Calculated properties

Formula; Space group; System; Functional; Remark; Result
IGZO (InGaZnO4); P2/m, #10; Os atom occupying a Ga lattice site (Os_Ga), ordered Ga/Zn rows, net charge +2, S = 1/2 spin state, roughly Cs-symmetric; PBEsol on HSE06 geometries; -; "total spin population on the Ga atoms -0.01 electrons; total spin population on the In atoms 0.00 electrons; total spin population on the O atoms 0.37 electrons; total spin population on the Os atoms 0.63 electrons; total spin population on the Zn atoms 0.01 electrons"
monoclinic gallium oxide; -; vacancy-Si pair (V_Ga–Si_Ga), charge state -1, total spin 1/2, on two Ga sites coordinated by 4 and 4 O atoms at average distances of 1.84 and 1.84 Å respectively, approximate point group Cs; r2SCAN on HSE06 geometries; this charge is never the stable one; "total spin population on the Ga atoms -0.02 electrons; total spin population on the O atoms 1.02 electrons; total spin population on the Si atoms 0.00 electrons"
wurtzite gallium nitride; -; H-vacancy pair (H_i–V_Ga), spin-1/2 center with charge -1 and roughly C1 symmetry; DD-PBE0 on HSE06 geometries; -; "total spin population on the Ga atoms -0.01 electrons; total spin population on the H atoms 0.00 electrons; total spin population on the N atoms 1.00 electrons"